formula; space group; system; method; remark; result
zirconium cobalt trihydride; Cmcm, orthorhombic; -; LDA; -; "mean density of states in a window of roughly ±0.2 eV centred on E_F 0.465 states/eV per atom; spin polarization around the Fermi energy 1.99 %; maximum atom-resolved spin moment 0.423 Bohr magnetons"
iridium nickel silicide IrNiSi₂; Pmn2₁, orthorhombic; (100) surface plane, 3.5 Å thick layer; vdW-DF-C09; -; mean density of states in a window of roughly ±0.2 eV centred on E_F 0.711 states/eV per atom
nickel monoaluminide; P2₁3, cubic; (001) surface plane, 6.9 Å thick layer; GGA-PBE; -; mean density of states in a window of roughly ±0.2 eV centred on E_F 0.500 states/eV per atom
corundum-type dititanium trioxide; -; (0001) surface plane, 7.0 Å thick layer; LDA; -; mean density of states in a window of roughly ±0.2 eV centred on E_F 1.244 states/eV per atom
hexagonal nickel monoselenide; P6₃/mmc, hexagonal; (101̄0) surface plane, 9.4 Å thick layer; LDA; -; mean density of states in a window of roughly ±0.2 eV centred on E_F 0.612 states/eV per atom
As₂BeGe; R3m, rhombohedral; -; r²SCAN; -; mean density of states in a window of roughly ±0.2 eV centred on E_F 0.027 states/eV per atom
Bi2Te3-type indium sesquitelluride; R3̄m, rhombohedral; sheet, 3-layer; r2SCAN+D3(BJ); doubtful; mean density of states in a window of roughly ±0.2 eV centred on E_F 0.248 states/eV per atom
RhCuAl4; I422; -; GGA-PBEsol; doubtful; mean density of states in a window of roughly ±0.2 eV centred on E_F 0.389 states/eV per atom
BaFe2PAs; I4mm; (100) surface, 7.7 Å film; r²SCAN; doubtful; mean density of states in a window of roughly ±0.2 eV centred on E_F 1.302 states/eV per atom
CuTiSn; P63mc; (10-10) surface, 3.8 Å film; GGA-PBE; -; mean density of states in a window of roughly ±0.2 eV centred on E_F 1.635 states/eV per atom
C₂NTa₆; P312, trigonal; -; r²SCAN; -; mean density of states in a window of roughly ±0.2 eV centred on E_F 0.295 states/eV per atom
CrGe₂Si₂W; Amm2, orthorhombic; -; r²SCAN; doubtful; mean density of states in a window of roughly ±0.2 eV centred on E_F 0.097 states/eV per atom
delta1-molybdenum mononitride; -; -; PBE+rVV10L; -; "mean density of states in a window of roughly ±0.2 eV centred on E_F 0.556 states/eV per atom; mean Fermi speed 6.171 10⁵ m/s"
C40 TaSi2; P6222; -; LDA; -; mean density of states in a window of roughly ±0.2 eV centred on E_F 0.368 states/eV per atom
InBPAs; P3m1; -; revPBE; -; mean density of states in a window of roughly ±0.2 eV centred on E_F 0.052 states/eV per atom
AsBiInSb; R3m, rhombohedral; -; LDA; -; mean density of states in a window of roughly ±0.2 eV centred on E_F 0.576 states/eV per atom